First-principles data

Al3In [I4/mmm] | PBE (remark: doubtful: it includes the strain energy of another functional's geometry) | alloy formation energy referenced to the I4/mmm phases of indium and aluminum 162.0 meV/atom
AlIn [P4/mmm] | LDA (remark: doubtful: the cell and its end members may not have kept one structure) | alloy formation energy referenced to the I4/mmm phases of indium and aluminum 167.6 meV/atom